First-principles data

| crystal | space group | theory | net magnetic moment [μB per atom] |
|---|---|---|---|
| hexagonal Y6RuBi2 | No. 189 | r2SCAN+rVV10 | 0.31 |
| tetragonal Gd5Sn3O | No. 140 | r2SCAN | 4.22 |
| BaAg2NiF6 | P21/c | r2SCAN+U | 0.20 |
| tetragonal Ta5W4Cr | No. 123 | r2SCAN | 0.08 |
| hexagonal TaNb4S8 | No. 194 | r2SCAN | 0.08 |
| gamma-Cu2V2O7 | - | r2SCAN | 0.00 |
| KCuPuBr6 | C2/c | r2SCAN+U+rVV10 | 0.44 |
| monoclinic Cu4OF5 | No. 13 | r2SCAN+U | 0.00 |
| hexagonal YCo6P4 | No. 187 | r2SCAN | 0.00 |
| orthorhombic Nb3Rh2Ir3 | No. 71 | r2SCAN | 0.00 |
| hexagonal Mg2RuGa3 | No. 194 | r2SCAN | 0.08 |
| hexagonal TiCrAlC | No. 186 | r2SCAN | 0.00 |